First-principles data

rev-vdW-DF2 run on reaction TiF4* + Si* → TiF3* + SiF* on Si-terminated C54-TiSi2(111) precovered with 8.8 Si per nm², slab cell with a surface area of 1.36 nm² (remark: the barrier may be too low, as DFT didn't follow the whole path; DFT didn't follow the whole path) finished: titanium-fluorine distance in the activated complex (bond being broken) = 1.93 Å, F-Si separation at the saddle point for the nascent bond = 2.18 Å, rigid-slab imaginary frequency at the first-order saddle point, given as a positive number = 126 1/cm, Bader charge on the adsorbate in the transition state (net) = -0.04 e, change in forward activation energy on including zero-point energy = -0.02 eV
HSE06-D3//r²SCAN+rVV10 run on Ti(OtBu)4 adsorbed on α-cristobalite SiO2(101) with 4.9 single silanols per nm², associative (non-dissociative) adsorption at 0.61 nm⁻² (remark: the same calculation in r2SCAN+rVV10 missed its lab check) finished: E_ads (negative for stable adsorption) = -1.39 eV
scalar-relativistic MP2 run on Ne–Fe pair (neutral atoms, isolated), lowest-lying state found, measured from the free-atom dissociation limit (remark: not checked against measurements) finished: interaction energy ΔE_int at 2.8 Å = 0.129 eV
r2SCAN meta-GGA run on diamond cubic Si (Fd-3m), Ga–Te defect pair (Ga_Si–Te_Si), charge state +1 (remark: such values missed their lab check; one k-point can split like atoms by about 0.3 eV; the frozen core may make Si's shifts 10 to 20% too large) finished: Si 2p binding-energy shift from the defect-free crystal in the initial-state approximation (average of 3 atoms 3.0 Å from the defect center) = -0.06 eV, Si 2p binding-energy shift from the defect-free crystal in the initial-state approximation (average of 3 atoms 3.3 Å from the defect center) = 1.00 eV, Si 2p binding-energy shift from the defect-free crystal in the initial-state approximation (average of 5 atoms 4.0 Å from the defect center) = 0.21 eV, Si 2p binding-energy shift from the defect-free crystal in the initial-state approximation (average of 2 atoms 4.1 Å from the defect center) = 0.38 eV, Si 2p binding-energy shift from the defect-free crystal in the initial-state approximation (average of 3 atoms 4.7 Å from the defect center) = 0.13 eV, Si 2p binding-energy shift from the defect-free crystal in the initial-state approximation (average of 3 atoms 5.1 Å from the defect center) = 0.38 eV
detailed balance with unit sticking on r²SCAN+rVV10//rev-vdW-DF2 run on SiHF3 adsorbed on Si-terminated hexagonal MoSi2(10-11) (remark: the same calculation in rev-vdW-DF2 missed its lab check on binding energies) finished: log₁₀ of the desorption rate coefficient in s⁻¹ at 200 °C = 12.8, log₁₀ of the desorption rate coefficient in s⁻¹ at 300 °C = 13.1, log₁₀ of the desorption rate coefficient in s⁻¹ at 400 °C = 13.2
HSE06 on r²SCAN+rVV10 geometries run on IL-type (ilmenite) NdScO3, at equilibrium lattice parameters (remark: not checked against measurements; the ilmenite-type cell's phonons weren't tested) finished: energy difference ΔE relative to the perovskite structure = 506.1 meV per formula unit
r²SCAN+rVV10 run on isolated Hf atom on a suspended pristine 1T-PtS2 monolayer, at its adsorption site (remark: this method missed its lab check) finished: magnitude of z relative to the sheet midplane = 1.35 Å
ωB97X-D3(BJ) run on gaseous Se(CF3)⁻, singlet, anion of: (trifluoromethyl)selenium finished: Se–C distance = 1.905 Å
LAK run on interstitial oxygen atom in a metal–insulator–metal structure of orthorhombic Hf0.5Zr0.5O2 and W(001) electrodes, interface 1, 2.9 Å on the electrode side, density per area 7.5×10¹³ cm⁻² (remark: one site in one model) finished: atoms-in-molecules (AIM) net charge on the oxygen atom = -1.36 e
r²SCAN on HSE06 geometries run on 4H-SiC, H–H defect pair (H_i–H_i), 4H polytype, charge -1, spin 1/2, about C1 symmetry, nucleus: Si with 4 C at 1.89 to 1.90 Å and 1 H at 1.95 Å, 1.95 Å from the atom with the most spin (remark: this charge is never the stable one) finished: net spin within the atom's Voronoi cell = 0.014 electrons
B3LYP-D4/C-PCM with no outer waters run on [Ce(HO2)2(H2O)5]⁺(aq), distorted tricapped trigonal prismatic, doublet, ligand bound by 2 O and 2 OH, protonated at coordinated O ×2; ligand, in any protonation state: peroxide finished: highest vibrational wavenumber in the harmonic approximation = 3843 1/cm
r²SCAN+rVV10 run on non-crystalline AlOF, top Al atom (originally bonded to 4 F and 2 O) carrying 1 TMEDA (TMEDA = tetramethylethylenediamine), on a reconstructed surface, cell area 1.39 nm² (remark: a state may be metastable; one site of one small amorphous model) finished: atoms-in-molecules (AIM) Bader charge of Al = 2.62 e, Q_Bader(ligands, total) = 0.10 e, outward displacement Δz of the aluminum atom = -0.05 Å, length of the shortest bond between Al and a surface atom = 1.76 Å, number of surface bonds retained by the Al atom = 5
PBEsol + Landauer transport run on Σ3 [1-10] asymmetric tilt grain boundary joining (55-1) and (117) grain faces in CsCl-type NiAl (remark: the same calculation in r2SCAN missed its lab check on pure metals' clean boundaries; a lower structure may exist) finished: specific resistance (resistance × area) = 0.680 fΩ m², mean probability of electron backscattering into the (55-1) grain for incidence from that grain = 42.4 %, mean probability of electron backscattering into the (117) grain for incidence from that grain = 39.4 %, Landauer conductance divided by cross-sectional area = 0.6014 ×10¹⁵ S/m²
r2SCAN meta-GGA run on a-Al2O3/a-InGaZnO4 interface with a nearby oxygen vacancy, 3-coordinated site (all Al) in a-Al2O3, 3.1 Å away from interface 2, E_F at the top of the a-InGaZnO4 valence band, μ set by molecular O2 (remark: one site in one model; not checked against measurements) finished: formation energy (q = +1) = 3.19 eV, formation energy (q = 0) = 5.90 eV
r²SCAN-D4//ωB97X-D3(BJ) run on the gas-phase dissociative electron attachment e⁻ + SnF(NH2)2 → SnF(NH2)⁻ + NH2 (remark: not checked against measurements) finished: thermochemical threshold at 0 K = 0.57 eV
DFT-LDA run on anatase TiO2 with 2 Ba for Ti and 2 O vacancies in 8 formula units, lowest arrangement found, stress-free, space group P-1, the ideal anatase cell's axes a ≤ b, single domain at 0 K and fixed strain (remark: the same calculation in r2SCAN+rVV10 missed its lab check; the anatase cell is probably only metastable) finished: large-signal permittivity along a over ±1 MV/cm = 17.2, induced polarization along the a axis at E = 1 MV/cm = 1.43 μC/cm2, energy stored per unit volume at 1 MV/cm in the a direction = 0.72 J/cm³